First-principles data

CuInP2S6-type monolayer of CuInP2Se6, at -1% biaxial strain, uniform polarization reversal at fixed lattice, starting with the dipole pointing up, s is the path length over all atoms; r²SCAN+rVV10 (remark: not checked against measurements); electrostatic potential difference Δφ at reaction coordinate s = 0.28 Å, vacuum above minus below: 0.34 V; electrostatic potential difference Δφ at reaction coordinate s = 0.55 Å, vacuum above minus below: 0.27 V; electrostatic potential difference Δφ at reaction coordinate s = 0.83 Å, vacuum above minus below: 0.19 V; electrostatic potential difference Δφ at reaction coordinate s = 1.1 Å, vacuum above minus below: 0.09 V; electrostatic potential difference Δφ at reaction coordinate s = 1.39 Å, vacuum above minus below: 0.00 V